Calculations on one impact of a neutral 50 eV Ar atom on clean Mo(110) (55° off-normal incidence, aimed along a line 1.28 Å from one top-layer Mo atom and 1.59 Å from another, substrate temperature 0 K) with r2SCAN molecular dynamics (remark: one trajectory, not a mean) yield a maximum depth d_max of Ar below the topmost host atom (negative above it) of -1.40 Å, a minimum projectile–Mo separation during the impact of 1.63 Å and a maximum Mo recoil energy in the slab of 5.96 eV.
With r2SCAN+rVV10, we obtain for a surface O atom (bonded to Hf, and to C of the adsorbate; accepting an H bond from O; 1.4 Å below the adsorbate-free surface's top heavy atom) beside reacted CF2 (turned into CHF2 (with H from the slab, on Hf and O)) on HfO₂ (amorphous, 6.7 surface OH per nm²) (at a coverage of 0.84/nm²) (remark: one small patch, and a learned potential made the glass; other products may be lower) an O–Hf bond length of 2.12 Å, a surface–adsorbate O–C bond length of 1.30 Å and a H···A hydrogen-bond length (accepted from O) of 2.23 Å.
Calculations on Ni on Ti's site in rutile TiO2 (P42/mnm) (charge -2, spin 1, about D2h symmetry, nucleus: Ti with 6 O at 1.87 to 2.00 Å, 3.54 Å from the atom with the most spin, mean of 4 alike) with PBEsol on HSE06 geometries (remark: hardly checked against measurements for such a metal) yield a ⁴⁷Ti isotropic hyperfine coupling constant of 0.49 MHz and a ⁴⁷Ti anisotropic hyperfine coupling b (A∥ = a + 2b) of 0.25 MHz.
Calculations on the aqueous reaction Si(NHSiH₃)(OH)₂-NHSiH₃ + H₃PO₄ + H₃O⁺ (Si–N cleavage, silicon nitride cluster model) (explicit solvation by 3 extra waters, 1 molar etchant in preassociated form, associative channel) with PBE0-D3(BJ)/SMD//B3LYP-D4 (remark: this method missed its lab check) yield a ΔG of the reactant complex vs. separated reactants (25 °C) of 20.0 kJ/mol, a Gibbs free energy change at 25 °C from the separated reactants to transition state 1 (Si-O bond-forming step) of 30.8 kJ/mol, a Gibbs energy change from the separated reactants to the first intermediate (adduct) at 25 °C of -3.1 kJ/mol, a G_rel of intermediate 2 (adduct, 25 °C, reference: reactants at infinite separation) of 2.8 kJ/mol, a relative free energy of TS2 at 25 °C (Si-N cleavage, separated reactants taken as zero) of 10.7 kJ/mol and a Gibbs free energy of the product complex relative to the separated reactants at 25 °C of -49.3 kJ/mol.
Calculations on a Zn atom (bonded to 4 O; 3.59 Å from the defect) at interstitial H (charge -1; as a hydroxyl; nearest metals Zn at 2.5 Å, Zn at 2.5 Å, Zn at 2.5 Å, Zn at 2.6 Å and Zn at 3.1 Å) in indium zinc oxide (amorphous, 1 In per 5 Zn) with r2SCAN (remark: such values missed their lab check; a learned potential made the glass; it may ionize in a larger cell; metals trap two of the electrons, and in HSE06 such forms are almost never as stable as charge +1) yield a nuclear quadrupole coupling constant C_Q of ⁶⁷Zn of -16.6 MHz and a η (EFG) of 0.44.
With HSE06, we obtain for a complex of a calcium-for-aluminum substitution and a germanium-for-aluminum substitution in 2H-AlN (charge +1, spin 1/2, about C1 symmetry, nucleus: N with 3 Al at 1.90 to 1.94 Å and 1 Ca at 2.21 Å, with the most spin) an isotropic ¹⁴N hfcc of 24.0 MHz, a ¹⁴N dipolar HFCC A_dip (A∥ = A_iso + 2A_dip) of 36.1 MHz, a quadrupolar coupling constant CQ for nitrogen-14 of 5.16 MHz, a quadrupole asymmetry parameter of 0.02, a local spin population from Voronoi analysis of 0.760 electrons and a s-orbital spin population in the atom's PAW sphere of 0.018 electrons.
With optB88-vdW//rev-vdW-DF2, we obtain for CH3CHOH adsorbed on Ir(111) precovered with 1.9 (Cp) per nm² (1.61 nm² cell) (remark: the same calculation in rev-vdW-DF2 missed its lab check on clean surfaces; the layer has a lower arrangement that the search missed) an energy of formation from CH₄(g), H₂O(g) and H₂(g) of 1.22 eV.
With r2SCAN+rVV10, we obtain for the band of the Hf-Cl stretch of Cl bonded to Hf (one mode per cell) at the reacting site after the step B-O-H* + HfCl4 → B-O-HfCl3* + HCl (earlier: BCl3 binds at O-H and loses Cl as HCl, then H2O replaces the grafted group's Cl with OH, releasing HCl (twice)) on α-cristobalite SiO₂(101) surface with 4.9 single silanol groups per nm² (1.6 nm² surface cell) (remark: not checked against measurements; the product may have lower forms; less sure, as it couples to atoms that were held) a surface-normal component of the infrared intensity per cell of 0.1 km/mol.
Calculations on the cadmium sulfide CdS (F4̄3m) (under [100] uniaxial tensile stress) with r2SCAN (remark: not checked against measurements; approximate; only a few wavevectors were tested) yield an ideal strength (true stress, limited by elastic instability) of 11.2 GPa and a tensile ε_eng at instability onset of 22.6 %.
With r2SCAN+rVV10, we obtain for the WSi₂(001)/Pca2_1-HfO₂(001)/WSi₂(001) junction in short circuit with Si termination of both electrodes (8 cation planes thick, tetragonal WSi2 strained to fit the film, abrupt single-domain model, polarization counted from cubic fluorite, polarized from bottom to top, with one O moved from the film's outermost layer into the electrode at the top interface, one per 52 Å², neutral cell, planes counted from the interface that the polarization points away from) (remark: not checked against measurements) a cation–anion polar displacement along the film normal in cation plane 2 of 0.29 Å, a cation–anion polar displacement along the film normal in cation plane 3 of 0.29 Å, a cation–anion polar displacement along the film normal in cation plane 4 of 0.30 Å, a cation–anion polar displacement along the film normal in cation plane 5 of 0.30 Å, a cation–anion polar displacement along the film normal in cation plane 6 of 0.31 Å and a cation–anion polar displacement along the film normal in cation plane 7 of 0.31 Å.
Calculations on interstitial phosphorus in cubic GaP (μ_tot(q = +1) = 0 μB, μ_tot(q = 0) = 1 μB, q = 0 in a metastable atomic configuration) with HISS (remark: such values missed their lab check) yield a vertical emission energy for recombination of a conduction band electron with the defect in charge state +1 of 0.33 eV, a vertical absorption energy for exciting an electron from the defect at charge 0 to the conduction band of 1.25 eV, a vertical optical emission energy, defect to valence band, charge 0 before capture of 1.30 eV and an optical ionization energy (vertical) for hole detrapping from charge +1 of 2.21 eV.
Calculations on Si-O bond scission in Si(CH₃)₂(OH)-OSi(OH)₃ (low-k SiCOH cluster model) by aqueous HF₂⁻ in the presence of NH₄⁺ (explicit solvation by 3 extra waters, 1 molar etchant in preassociated form, associative channel) with r2SCAN-D4/SMD//B3LYP-D4 (remark: this method missed its lab check; the change with temperature is unreliable) yield a log₁₀(k_TST/s⁻¹) per bond (80 °C, [preassociated etchant] = 1 M) of 1.8.
Calculations on the reaction Mo((CH3)3CN)2(N(CH3)2)2(g) + 2 SiH3N(CH3)2(g) → MoSi2(s) + 2 CH3C(CH2)CH3(g) + 4 CH3NCH2(g) + 6 H2(g) + N2(g) with ωB97M(2) with measured sublimation enthalpies and rev-vdW-DF2's formation energy of the solid (remark: the same calculation in ωB97M-V missed its lab check) yield a ΔHr at 298 K of 3.64 eV.
With HSE06, we obtain for a sulfur-for-carbon substitution in 4H-SiC (4H polytype, charge +1, spin 1/2, on the hexagonal site of C, about Cs symmetry, nucleus: C with 4 Si at 1.88 to 1.90 Å, 4.46 Å from the atom with the most spin, mean of 3 alike) a carbon-13 contact hyperfine coupling of 23.7 MHz, an axial component b of the carbon-13 hyperfine tensor (A∥ = a + 2b) of 0.93 MHz, a local spin population from Voronoi analysis of 0.012 electrons, a s-orbital spin population in the atom's PAW sphere of 0.003 electrons and an atomic p spin population ρp (PAW sphere) of 0.005 electrons.
Calculations on an In atom (bonded to 5 O; 3.81 Å from the defect) at an O vacancy with one H 2.3 Å away (charge -1; as H on metal; the missing O was bonded to 1 In and 2 Zn; the metals nearest to the vacant site are Zn at 1.5 Å, Zn at 1.6 Å, In at 1.8 Å, In at 3.0 Å and In at 3.7 Å) in amorphous In-Zn oxide (In:Zn = 5:1) with r2SCAN (remark: not checked against measurements; a learned potential made the glass; it may ionize in a larger cell; metals trap two of the electrons, and in HSE06 such forms are almost never as stable as charge +1; without the cell's charged background, about 0.2 eV higher per unit of positive charge; with the core hole its sign may differ) yield an initial-state In 1s core-level binding energy shift relative to the In average in the defect-free film of 0.08 eV and an In 1s BE shift (initial state only, same atom, defective minus pristine) of 0.06 eV.
With r2SCAN+rVV10, we obtain for polar o-Hf₀.₅Zr₀.₅O₂ with 6.25% of the cations replaced by Sr and 3.12% of the O sites left vacant as compensation (0% biaxially strained (001) film, disorder represented by a single Hf₁₅Zr₁₅Sr₂O₆₂ SQS, concerted polarization flip via Pbcm as the oxygens pass between cations from one side of their plane to the other) a mean displacement of the anion sublattice relative to the cation sublattice of 0.680 Å and an effective charge of an anion over its travel of -2.01 e.